mBEEF gives K substituting for Ba (K_{Ba}) (next to 4 Cl and 2 Si) in Ba4SiCl4 in No. 12 (1 in 12) (remark: doubtful: it includes the strain energy of another functional's geometry) a substitutional energy of 1.2 eV.